Computed values

Pt2GeSi (space group Pmc21), (010) surface plane, 6.0 Å thick film; PBEsol; work function 4.81 eV
InAlAsSb (space group P3m1), (11-20) surface, 8.7 Å film; PBEsol; ionization energy 5.09 eV
Pb3SSeTe (space group P3m1), Sb_Te defect, 1 out of 4; PET-MAD-S 1.6 (machine-learned potential); substitution energy 1.16 eV
Si2GeN4 (space group Imma); PBE+D2 (remark: doubtful: it includes the strain energy of another functional's geometry); energy of mixing from Ge3N4 and Si3N4 in the Fd-3m structure 66.36 meV/atom